Calculated properties

HSE06 gives neutral antisite beryllium on the cadmium sublattice in CdBeSSe (#156) (36-atom cell, chemical potentials of the pure elements) (remark: doubtful: it includes the strain energy of another functional's geometry) a formation energy of -0.87 eV. HSE06 predicts that a neutral sodium vacancy in NaPSe<sub>3</sub> (#2) (30-atom cell, chemical potentials of the pure elements) (remark: doubtful: it includes the strain energy of another functional's geometry) has a formation energy of 3.38 eV. PET-OMat-S (machine-learned potential) gives neutral antisite scandium on the tin sublattice in SnScY (#129) (24-atom cell, chemical potentials of the pure elements) a formation energy of 3.16 eV. WC gives a neutral Al-on-Sb antisite (site 7 of 8) in In3Ga4AlSb8 (Cm) (48-atom cell, from the pure elements) (remark: doubtful: it includes the strain energy of another functional's geometry) a formation energy of 1.65 eV. vdW-DF2 gives a neutral nickel vacancy (site 4 of 5) in Cu<sub>7</sub>Ni<sub>5</sub> (#25) (48-atom cell, Ni-rich growth conditions) (remark: doubtful: it includes the strain energy of another functional's geometry) a formation energy of 0.39 eV. r2SCAN predicts that a neutral tellurium vacancy (site 1 of 2) in Bi<sub>2</sub>La<sub>6</sub>AsTe<sub>3</sub> (#2) (36-atom cell, chemical potentials of the pure elements) has a formation energy of 4.58 eV. SevenNet-l3i5 (machine-learned potential) gives the neutral nitrogen interstitial in Sn<sub>2</sub>InAg<sub>7</sub>Au<sub>2</sub> (#156) (48-atom cell, chemical potentials of the pure elements) a formation energy of 1.90 eV. r²SCAN+D3(BJ)-ATM predicts that a neutral Bi interstitial in BaPtBiO6 (P312) (27-atom cell, from the pure elements) has a formation energy of -3.27 eV. r2SCAN gives neutral antisite indium on the rhodium sublattice in In<sub>6</sub>Rh (#123) (28-atom cell, Rh-rich growth conditions) a formation energy of 1.87 eV. r²SCAN+D3(BJ) gives a neutral platinum vacancy in Al<sub>3</sub>Pt<sub>2</sub>Y (#164) (54-atom cell, chemical potentials of the pure elements) (remark: doubtful: it includes the strain energy of another functional's geometry) a formation energy of 2.76 eV. r2SCAN predicts that a neutral Ti interstitial in ZrTi2VS8 (P-1) (36-atom cell, from the pure elements) has a formation energy of -5.52 eV. HSE06 predicts that a neutral Li interstitial in Fr2LiInCl6 (Fm-3m) (30-atom cell, from the pure elements) (remark: doubtful: it includes the strain energy of another functional's geometry) has a formation energy of -0.07 eV. r²SCAN+D3(BJ)-ATM+SOC gives a neutral W-on-Ti antisite (6-fold site) in Ti2W2C3 (R3m) (28-atom cell, from the pure elements) a formation energy of 1.74 eV. r2SCAN gives a neutral Pd vacancy (site 1 of 2) in Pd6InSb (P-6m2) (24-atom cell, from the pure elements) a formation energy of 0.94 eV. PBEsol gives neutral antisite niobium on the hafnium sublattice in NbHfN<sub>2</sub> (#57) (32-atom cell, chemical potentials of the pure elements) a formation energy of 1.11 eV. OFR2 gives a neutral Lu vacancy (11-fold site) in Lu4B3C4 (P2/m) (44-atom cell, from the pure elements) (remark: doubtful: it includes the strain energy of another functional's geometry) a formation energy of 6.14 eV.